Q: What does hybrid DFT (HSE06) give for GaGeSe$_{3}$ (P-31m, trigonal)?
A: The calculated band gap is 1.30 eV.

Task: estimate the DFT (r2SCAN) result for MnAl$_{3}$(111) surface (I4/mmm, tetragonal).
Answer: electron work function 4.25 eV

Q: What does r2SCANh give for Cu$_{3}$PO$_{4}$ (P-3m1, trigonal)?
A: The cell volume per atom is 11.4 Å³/atom.

Q: What does the study of adsorption in HSE06 (starting from r2SCAN's structures) give for the (010) surface of BaAg2GeTe4 (I222)?
A: The E$_{ads}$ of CO (HSE06) is -0.22 eV.